Computed values

We ran GGA-PBEsol on ScBSe3 [I-4m2] and found that its density of states within about 0.2 eV of the Fermi level is 0.314 states/eV per atom.
We ran PET-OMat-S (machine-learned potential) on a neutral Pd-on-Te antisite in Pd2TeSe3 [P21] (24-site supercell, all Δμ = 0 relative to the elemental phases) and found that its formation energy is 1.57 eV.